Calculated properties

Q: What does DFT (r2SCAN) give for Ba2In2Sn5 (space group P4/mmm)?
A: The mean Bader atomic volume of barium is 28.3 Å³, the mean Bader atomic volume of indium is 29.2 Å³ and the mean Bader atomic volume of tin is 33.0 Å³.